Calculated properties

TaMo3Se8 in Pmm2 / GFN1-xTB (tight binding) / density of states within about 0.4 eV of the Fermi energy 0.390 states/eV per atom / modulus of rigidity (Hill average) 23.36 GPa / Young's modulus (Voigt–Reuss–Hill average) 60.38 GPa / largest normal-mode wavenumber at the simulation cell's Brillouin-zone center 289.0 1/cm / Voigt-Reuss-Hill Poisson ratio ν_VRH 0.292
Y2TeSe in P4mm / DFT-r2SCAN / lattice parameter a 4.142 Å / lattice constant c 6.265 Å
VCuGa2 in P4/mmm, neutral vacant Cu site, 32-atom supercell / DFT (LDA) / density of states within about 0.4 eV of the Fermi energy 0.455 states/eV per atom
LiSr2RuO6 in Fm-3m / DFT-r2SCAN / density of states within about 0.4 eV of the Fermi energy 0.488 states/eV per atom
Ca2PtO4 in Cmmm, neutral vacant Ca site, 28 atoms per supercell, pure elements as reference / DFT-r2SCAN / defect formation enthalpy ΔH_f 8.13 eV
In3Ga2Sb5 in F222, Sb-site Sn (site 3 of 3), 1 out of 15 / DFT-HSE06 / energy of substitution 1.11 eV
SnSi3C in R3m, neutral vacant Si site (site 6 of 6), 40 atoms per supercell, pure elements as reference / DFT-HSE06 (remark: doubtful: it includes the strain energy of another functional's geometry) / defect formation enthalpy ΔH_f -0.44 eV
(1 0 0) FePd3Cu surface in Cmcm, 3.9 Å thick film / r2SCAN+rVV10 / surface formation energy 2.09 J m⁻²
Ti2PtCuAl2 in P-6m2 / r2SCAN+rVV10 / density of states within about 0.4 eV of the Fermi energy 0.767 states/eV per atom
KNaBi2Ti4O12 in Amm2, Bi-site Ge (site 2 of 2), 1 out of 4 / DFT (LDA) / total spin magnetic moment of the cell 1 μ_B / highest spin moment of any atom 0.301 μ_B
SrRhCoO6 in P312, neutral interstitial Rh, 27-atom supercell / optB88-vdW / density of states within about 0.4 eV of the Fermi energy 0.661 states/eV per atom / degree of spin polarisation around E_F -7.18 % / total spin magnetic moment of the cell 1.15 μ_B / highest spin moment of any atom 0.227 μ_B
CdAlSbTe in R3m, Cd-site Zn, 1 out of 7 / DFT-r2SCAN / lattice parameter a 4.447 Å / lattice constant c 22.10 Å / doped-site bond distance d_avg, averaged over the 4 nearest neighbours 2.660 Å / lattice volume change on a per-atom basis -1.389 %
Mg4ScZn5 in P4/mmm / HISS (remark: doubtful) / density of states within about 0.2 eV of the Fermi energy 0.284 states/eV per atom
HfMnPd6 in P4/mmm, neutral antisite Pd on the Mn sublattice, 32-atom supercell / TM / density of states within about 0.4 eV of the Fermi energy 0.795 states/eV per atom / degree of spin polarisation around E_F 1.82 % / total spin magnetic moment of the cell 12.86 μ_B / highest spin moment of any atom 4.009 μ_B
VOF2 (vanadyl difluoride) in Imm2, 2D sheet, layer count 1 / rev-vdW-DF2 / cleavage energy E_cl 0.23 J m⁻²
(1 1 0) TaNbWMo surface in P4mm, 4.5 Å thick film / r2SCAN+SOC / density of states within about 0.2 eV of the Fermi energy 1.295 states/eV per atom